Formula	System	Method	Remark	Activation energy Ea (reference: reactants adsorbed separately) [eV]
reaction CH₂CH* + O* → C₂H₂* + OH* on the Rh(100) surface	-	RPBE//rev-vdW-DF2	a lower path, on which other bonds change too, may exist	1.17
reaction CH₂C(O)CCHC* + O* → CHC(O)CCHC* + OH* on the Ir(100) surface	-	r²SCAN+rVV10//rev-vdW-DF2	the same calculation in rev-vdW-DF2 missed its lab check; a lower path, on which other bonds change too, may exist	1.25
reaction CHCHCHCHC* + O* → CCHCHCHC* + OH* on the Pt(111) surface	-	optB88-vdW//rev-vdW-DF2	the same calculation in rev-vdW-DF2 missed its lab check	1.33
reaction Ru(CH3)Cp(CO)2* + H* → RuCp(CO)2* + CH4* on Ru(0001) precovered with 10.1 H per nm²	surface cell area 1.59 nm²	r²SCAN+rVV10//rev-vdW-DF2	the same calculation in rev-vdW-DF2 missed its lab check on clean surfaces' barriers; the search may have missed a lower arrangement of the layer	1.27